Within transition-state theory on optB88-vdW//r2SCAN+rVV10, the reaction HfI4 → HfI3* + I* at a full inhibitor layer of acetylacetone (enol) (bound by Hacac → C5H7O2* + ½ H2; 2.5 per nm²) on clean (0001) facet of Ru (1.57 nm² cell, gas at 10 Pa) (remark: not checked against measurements; from a constrained structure, not a true saddle; other bonds change too; the inhibitors move aside, over an unknown barrier; the product can fall back, so it assumes a further step that takes 1 s; with estimated vibrations) is found to have a log10 of the net rate per site in s⁻¹ at 150 °C, for this reaction in the absence of competing ones of 4.0, a log10 of the net rate per site in s⁻¹ at 250 °C, for this reaction in the absence of competing ones of 3.9 and a log10 of the net rate per site in s⁻¹ at 350 °C, for this reaction in the absence of competing ones of 2.8.